DFT results

With r2SCAN on r2SCAN+rVV10 geometries, we obtain for a free-standing (100) film of 6 cation layers cut from polar orthorhombic (Pca21) Hf0.5Zr0.5O2 (polar axis c, Hf and Zr in alternate planes, with 3 H2O taken up on each face per 26 Å² cell) (remark: the same calculation in r2SCAN+rVV10 missed its lab check; the bare film is only metastable) a [E(slab + n H2O) − E(bare slab) − n E(H2O)]/n of -1.119 eV.

Calculations on the aqueous cleavage of the Si-O bond of Si(CH=CH2)(CH3)2-OSiH3 (a cluster model of a silylated oxide or low-k film) by HF (3 further explicit waters, etchant at 1 mol/L, associative path) with ωB97M-V/SMD//B3LYP-D4 (remark: this method missed its lab check; the change with temperature is unreliable) yield an effective activation Gibbs energy at 80 °C (maximum rise above the lowest preceding minimum, reactants included) of 109.3 kJ mol⁻¹ and a log10 of the pseudo-first-order Eyring rate constant per bond in s⁻¹ at 80 °C and 1 mol/L etchant of -3.3.

With optB88-vdW//rev-vdW-DF2, we obtain for SiH3SiH2 adsorbed on Mo(321) precovered with 5.4 Si per nm² (1.11 nm² cell) (remark: the same calculation in rev-vdW-DF2 missed its lab check on clean surfaces; a bond is so stretched that an adsorbate may be little more than its pieces) an energy of formation from SiH4(g) and H2(g) of -2.64 eV.

Calculations on a W_i center in cubic scandia (Ia-3, No. 206) with HSE06 hybrid DFT (remark: a lower state may be missing; spin-orbit coupling matters here, and is left out; less sure for a partly filled d or f shell; the host's gap may be too narrow; this method missed its lab check) yield a (5+/4+) charge transition level above the VBM of 1.97 eV, a (5+/4+) charge transition level below the CBM of 3.75 eV, a (4+/3+) charge transition level above the VBM of 2.35 eV, a (4+/3+) charge transition level below the CBM of 3.36 eV, a (+/0) charge transition level above the VBM of 4.39 eV and a (+/0) charge transition level below the CBM of 1.32 eV.

With DFT (PBEsol), we obtain for NbOI2-type TaOFCl monolayer, Cl/F bridge-ordered, metals dimerized across Cl (paraelectric reference structure, own optimized lattice constants) (remark: not checked against measurements; it has no polar well) a relative energy (polar phase set to zero) of 0.0 meV per 8-atom cell.

With RPBE//rev-vdW-DF2, we obtain for dissociation of adsorbed Ni(CH2CHCH2)2 into Ni(CH2CHCH2)(CH2CHCH)* and H* on Si-terminated NiSi2(111) bearing 2.6 N(CH3)2 per nm² (A = 1.15 nm²) an E_TS − E(gas-phase reactant) of 1.47 eV and a transition-state destabilisation relative to the clean surface, both energies referenced to the gas (positive = less stable) of 1.58 eV.

Calculations on the (3 3 -2) surface of MoSi2 (C11b structure, unreconstructed, vicinal to (110), third lowest-energy edge termination in PBEsol at midway chemical potentials, whose least coordinated atom is Mo with 5 neighbours, with 1 fewer Si atom per period than the crystal and its terraces would have) with DFT (PBEsol) (remark: not checked against measurements) yield a surface energy (chemical potentials midway between the pure elements' limits) of 2.85 J m-2.

With HSE06 hybrid DFT, we obtain for Al on Y's site in cubic Y2O3 (Ia-3) (on the Y site with 6 O neighbours at a mean 2.28 Å, net spin 1 μB at charge +1 and 0 μB at charge 0) (remark: the carrier changes its orbital on the way; the host also self-traps holes; such barriers missed their lab check, and real ones can be far lower) a Marcus hole-capture barrier, q = 0 of 0.02 eV.

Calculations on the reaction of adsorbed cyclo[C(CH)CHCHCHCH] with adsorbed O to adsorbed cyclo[C(C)CHCHCHCH] and OH on Rh(100) with r2SCAN+rVV10//rev-vdW-DF2 (remark: the same calculation in rev-vdW-DF2 missed its lab check) yield a transition-state energy relative to the separately adsorbed reactants of 1.15 eV.

Calculations on the gas-phase reaction MoH2Cp2 + Si(NH2)(OSiH3)3 → MoH(NH2)Cp2 + SiH(OSiH3)3 (second reactant: a molecular model of an amino group on oxide; surface modeled: silicon oxynitride) with transition-state theory with Eckart tunneling on PW6B95-D3(BJ)//ωB97X-D3(BJ) (remark: not checked against measurements; part of the path wasn't followed, so the barrier may be higher) yield a log10 rate constant (cm3 molecule-1 s-1, 100 °C, high-P limit) of -42.7, a log10 rate constant (cm3 molecule-1 s-1, 200 °C, high-P limit) of -37.5, a log10 rate constant (cm3 molecule-1 s-1, 300 °C, high-P limit) of -34.1 and a log10 rate constant (cm3 molecule-1 s-1, 400 °C, high-P limit) of -31.7.

Calculations on the reaction SiH3CH3* → CH3* + SiH3* on Si-terminated tetragonal WSi2(112) precovered with 4.8 CH3 per nm² (A = 1.24 nm²) with harmonic transition-state theory on r2SCAN+rVV10//rev-vdW-DF2 (remark: the same calculation in rev-vdW-DF2 missed its lab check on clean surfaces' barriers; the surface itself rearranges; the layer rearranges into a higher form than its reference, and a lower one may exist; DFT didn't follow the whole path; further bonds break past the saddle) yield a log10 of the forward rate constant in s⁻¹ at 200 °C of -7.2, a log10 of the forward rate constant in s⁻¹ at 300 °C of -4.1, a log10 of the forward rate constant in s⁻¹ at 400 °C of -2.0, a log10(k_rev/s⁻¹) at 300 °C, per site at unit coverages of 5.3 and a log10(s_r) at 300 °C, with s_r the reactive sticking coefficient without blocking by the layer of -17.4.

With DD-PBE0 on HSE06 geometries, we obtain for the Hf_Al-V_Al complex in α-aluminum oxide (charge -1, spin 1/2, about C1 symmetry, nucleus: O with 4 Al at 1.86 to 2.02 Å, 2.5 Å from the atom with the most spin) (remark: the sign means little, as η is near 1) a ¹⁷O C_Q of 1.13 MHz.